{"compound": "As2Fe2Tl", "space_group": "Cmcm", "method": "r2SCAN meta-GGA", "maximum atomic magnetic moment μ_max [μB]": 2.89, "saturation magnetic polarisation Js [T]": 0.00, "E(lowest non-FM order) − E(FM) [meV per magnetic atom]": -243}
{"compound": "SiMe3(NiPr2), 250 °C", "method": "PySCF (B3LYP, small basis)", "oxide-surface transition-state energy [eV]": 0.70, "surface reaction energy on oxide [eV]": -1.06, "decimal logarithm of the selectivity in favour of oxide": 10.4}
{"compound": "HfO2: polar orthorhombic HfO2 with 2 La and 2 H added, and 2 Hf and 1 O removed, in charge state −2, structure dbb3ac", "method": "r2SCAN meta-GGA", "energy relative to the starting structure [eV]": -5.62}
{"compound": "hR24-tungsten triboride", "system": "(10-11)-oriented surface", "method": "r2SCAN meta-GGA", "E_surf [J/m^2]": 2.9}
{"compound": "CsPt2Si2", "space_group": "I4/mmm", "method": "r2SCAN meta-GGA", "volume [Å³ per atom]": 25}
{"compound": "LiO2Rh", "space_group": "Fd-3m", "system": "(100)-oriented surface", "method": "r2SCAN meta-GGA", "E_surf [J/m^2]": 1.3}
{"compound": "potassium tetrasilicate (K2Si4O9)", "space_group": "C2", "method": "r2SCAN+rVV10", "E_form [eV/atom]": -2.9, "expt.": "K2Si4O9 (triclinic, P-1): formation enthalpy -4315.8 kJ/mol (298 K)"}
{"compound": "Ba2PdPt2", "space_group": "Cmce", "system": "(010)-oriented surface", "method": "RPBE", "adsorption energy of atomic hydrogen at the GGA-RPBE level [eV]": -0.26, "adsorption energy of atomic nitrogen at the GGA-RPBE level [eV]": 1.11, "DFT-RPBE ΔΔE_ads(H − N) [eV]": -1.36}
{"compound": "wurtzite (2H) GaN layer 12 µm thick with a dopant density of 5 × 10^15 cm^-3", "method": "DFT (PBEsol)", "excess energy over the binary phases [meV per atom]": 0.0}
{"compound": "BaGe2Ni2", "space_group": "I4/mmm", "system": "(103)-oriented surface, no spin", "method": "r2SCAN+rVV10", "WF [eV]": 3.1}
{"compound": "Sm2PaPO4", "space_group": "R-3m", "method": "r2SCAN meta-GGA", "E_form [eV/atom]": -3.4}
{"compound": "AgCl2Rb", "space_group": "R-3m", "method": "r2SCAN+rVV10", "D_calc [g/cm3]": 2.74, "E_coh [eV/atom]": 2.99}
{"compound": "InPd2Th2", "space_group": "P4/mbm", "system": "(201)-oriented surface", "method": "RPBE", "RPBE dissociative adsorption energy of CH4 (adjacent fragments) [eV]": 0.13}
{"compound": "perovskite CsCaH3", "space_group": "Pm-3m", "method": "HSE06 hybrid DFT", "calculated direct band gap [eV]": 4.30}
{"compound": "34 nm As-doped Si (4×10²⁰ cm⁻³) on B-doped Si (5×10¹⁸ cm⁻³) after annealing at 1250 °C for 0.007 s with 3 times the interstitial concentration", "method": "r2SCAN solubility by mass action in a pair-diffusion simulation", "active dopant concentration at the surface [10¹⁹ cm⁻³]": 22.1}
{"compound": "Ir2OsRe", "space_group": "Pmma", "system": "no spin", "method": "r2SCAN meta-GGA", "E_form [eV/atom]": -0.2}